{"compound": "(0001) surface of hexagonal close-packed ruthenium with one adsorbed carbon atom per surface cell", "system": "101 Å² surface cell", "method": "DFT (r2SCAN)", "remark": "not checked against measurements", "k∥-conserving fraction of electron reflection": 0.64, "interband reflection fraction for electrons": 0.29}
{"compound": "amorphous Al2O3 with 7.2 OH per nm²", "system": "N atom (bonded to 2 C and Si, and to Al of the surface) of intact adsorbed trimethyl(pyrrolidino)silane, coverage 0.90 per nm²", "method": "HSE06 ΔSCF on r2SCAN+rVV10 geometries", "remark": "its lab check passed, but had no case like this; one small patch, and a learned potential made the glass; the surface is metastable, as it has a lower form; a bond of the surface opens", "nitrogen 1s ionisation energy referred to the adsorbate-free surface's vacuum level after calibration against a single measured line [eV]": 404.83}